Calculated properties

crystal  case  method  remark  result
Si0.5Ge0.5(100)-(2×1), with one Cl on each dimer atom  Ru atom (in O3Ru; bonded to 3 O, and to Ge of the surface) of reacted RuO4 (split into O2Ru (on Ge and Si), O (on Ge and Si) and O (on Si)), coverage 0.82 per nm²  r²SCAN ΔSCF on r²SCAN+rVV10 geometries  not checked against measurements; one random arrangement of the alloy; other products may be lower; less sure, as electrons probably drifted into a level that the hole pulls down; less sure for a transition metal in a compound  core-level Ru 3d5/2 binding-energy shift (relative to Ru bonded to 4 O in gaseous RuO4) -8.32 eV; final-state (screening) part of the Ru 3d5/2 shift (relative to Ru bonded to 4 O in gaseous RuO4) -3.07 eV
clean (10$\bar{1}$0)-oriented GaN surface  Ru atom (in O4Ru; bonded to 4 O, and to N of the surface) of reacted RuO4 (split into O3Ru (on Ga and N) and O (on Ga)), at a coverage of 1.01/nm²  r²SCAN ΔSCF on r²SCAN+rVV10 geometries  not checked against measurements; other products may be lower; less sure, as electrons probably drifted into a level that the hole pulls down; less sure for a transition metal in a compound  core-level Ru 3d5/2 binding-energy shift (relative to Ru bonded to 4 O in gaseous RuO4) -6.56 eV; final-state (screening) part of the Ru 3d5/2 shift (relative to Ru bonded to 4 O in gaseous RuO4) -3.44 eV
(0001)-oriented α-Al$_2$O$_3$ with its surface hydroxylated to 15.3 bridging OH per nm²  Ru atom (in C5H5Ru; bonded to 5 C, and to 3 O of the surface) of the adsorbed product of the step O-H* + RuCp2 → O-Ru(C5H5)* + CpH, at a coverage of 0.73/nm²  HSE06 ΔSCF on r²SCAN+rVV10 geometries  not checked against measurements; the product may have lower forms; less sure for a transition metal in a compound  core-level Ru 3d5/2 binding-energy shift (relative to Ru bonded to 10 C in gaseous RuCp2) -0.78 eV